When HfAl4GeSb in #14 is calculated with r2SCAN meta-GGA, the formation energy is -0.25 eV/atom.

When BaV2F12 in #166 is calculated with HSE06 hybrid DFT, the formation energy is -3.10 eV/atom.

We ran r2SCAN meta-GGA on V2Cr3Si in #164 and found that its density is 6.26 g/cm³, its E_hull (compound itself excluded from the hull) is 51 meV atom⁻¹, its atomisation energy per atom is 4.32 eV/atom and its DOS at E_F is 0.36 per eV per atom.

We ran r2SCAN+rVV10 on CmPS3 in #2 and found that its maximum on-site magnetic moment is 6.68 Bohr magnetons, its volume magnetization μ_0M is 0.00 T and its energy of the lowest non-ferromagnetic order relative to the ferromagnetic state is -9 meV per magnetic atom.

When SnNb2O7 in #62 is calculated with r2SCAN+rVV10, the density is 5.73 g/cm³, the E_hull (compound itself excluded from the hull) is 13 meV atom⁻¹ and the atomisation energy per atom is 6.32 eV/atom.

We ran r2SCAN meta-GGA on Fe2CuGe in #123 (remark: the magnetic order is undecided) and found that its spin polarization ratio at the Fermi energy (absolute value) is 3 %.

When Mn22GaB6 in Imm2 is calculated with r2SCAN meta-GGA, the magnetic moment per atom is 0.37 μB/atom.

We ran DFT (PBEsol) on Ti3NbCo8Al4 in Pm-3m and found that its maximum on-site magnetic moment is 0.69 Bohr magnetons, its volume magnetization μ_0M is 0.30 T, its spin polarization ratio at the Fermi energy (absolute value) is 78 % and its energy of the lowest non-ferromagnetic order relative to the ferromagnetic state is 19 meV per magnetic atom.

We ran r2SCAN+rVV10 on ScIn3S6 in Pm and found that its density is 4.06 g/cm³, its E_hull (compound itself excluded from the hull) is 53 meV atom⁻¹ and its atomisation energy per atom is 4.14 eV/atom.

When Ba2Mn2O5 in #40 is calculated with HSE06 hybrid DFT, the calculated minimum direct band gap is 3.13 eV and the calculated band-gap energy (incl. SOC) is 3.13 eV.

We ran r2SCAN meta-GGA on the (110) surface of Ca3Zn3Sc2S9 in C2/c and found that its surface formation energy is 0.45 J/m².

When AlMoO4 in #65 is calculated with r2SCAN meta-GGA, the formation energy is -2.57 eV/atom.

When the (321) surface of Co2B in I4/mcm is calculated with r2SCAN meta-GGA, the surface formation energy is 2.79 J/m².

We ran r2SCAN meta-GGA on Mn3Co3Ga2 (010) in #47 and found that its surface formation energy is 1.95 J/m².

When gallium sesquioxide (311) in #12 is calculated with r2SCAN meta-GGA (remark: perhaps lowered by a distortion), the surface formation energy is 0.59 J/m².

We ran r2SCAN meta-GGA on Cu2TaO4 in #2 and found that its maximum on-site magnetic moment is 0.61 Bohr magnetons, its volume magnetization μ_0M is 0.00 T and its energy of the lowest non-ferromagnetic order relative to the ferromagnetic state is -18 meV per magnetic atom.

We ran r2SCAN meta-GGA on Zr4MnSi in #124 and found that its bulk elastic modulus is 105 GPa.

We ran r2SCAN meta-GGA on ScNb2O6 (11-1) in #14 and found that its surface formation energy is 0.73 J/m².

When VOSe in #11 is calculated with r2SCAN+rVV10 (remark: the magnetic order is undecided), the maximum on-site magnetic moment is 0.93 Bohr magnetons, the volume magnetization μ_0M is 0.25 T, the spin polarization ratio at the Fermi energy (absolute value) is 33 % and the energy of the lowest non-ferromagnetic order relative to the ferromagnetic state is 1 meV per magnetic atom.

We ran r2SCAN+rVV10 on SnMoN in #150 and found that its magnetic moment per atom is 0.00 μB/atom.

We ran r2SCAN+U on CoRuO2(BO3) in #147 (remark: the magnetic order is undecided) and found that its magnetic moment per atom is 0.00 μB/atom.

We ran r2SCAN+DMFT at 600 K with a fixed double counting, paramagnetic on TiMnRuAl in #216 (double counting: fixed, bands: r2scan, kelvin: 600) and found that its band gap of the paramagnetic state from DMFT is 0.0 eV, its maximum persistent local magnetic moment along one axis in the paramagnetic state (DMFT) is 1.74 Bohr magnetons and its maximum DMFT instantaneous local moment √⟨m_z²⟩ is 2.43 Bohr magnetons.

When triiron tetraselenide (101) in #12 is calculated with r2SCAN meta-GGA, the work function φ is 5.10 eV.

We ran r2SCAN meta-GGA on CsTe3I in P-1 and found that its magnetic moment per atom is 0.00 μB/atom.

When AuTaSbS5 in #2 is calculated with r2SCAN+rVV10, the V/N is 22.5 A^3/atom.

We ran r2SCAN meta-GGA on Ti2V3H in #119 and found that its bulk elastic modulus is 123 GPa.

When Ni3GeS5 in #4 is calculated with r2SCAN+rVV10, the V/N is 16.9 A^3/atom.

When ZnTi5N6 in #12 is calculated with r2SCAN meta-GGA, the bulk elastic modulus is 279 GPa.

We ran r2SCAN meta-GGA on Gd2NbO5 in #99 and found that its density is 6.08 g/cm³, its E_hull (compound itself excluded from the hull) is 183 meV atom⁻¹, its atomisation energy per atom is 6.85 eV/atom and its DOS at E_F is 0.05 per eV per atom.

When CrMoF7 in P-1 is calculated with r2SCAN+U+rVV10 (remark: the magnetic order is undecided), the maximum on-site magnetic moment is 2.40 Bohr magnetons, the volume magnetization μ_0M is 0.00 T and the energy of the lowest non-ferromagnetic order relative to the ferromagnetic state is -4 meV per magnetic atom.

When SrNi4Si in #62 is calculated with r2SCAN meta-GGA, the formation energy is -0.23 eV/atom.

We ran r2SCAN meta-GGA on Mg2Ti3O8 (0001) in #166 and found that its VBM depth below vacuum is 5.77 eV.